Simulation summary

crystal, symmetry, case, method, result
CdMgGe2P4, I-4, -, hybrid DFT (HSE06), calculated widest band gap in the vicinity of the Fermi level 2.175 eV; calculated gap between the highest occupied and lowest unoccupied levels 2.175 eV
thortveitite-type scandium pyrogermanate, C2/m, "(110) facet, film 5.1 angstroms in thickness", SevenNet-l3i5 (machine-learned potential), γ_surf 0.86 J m⁻²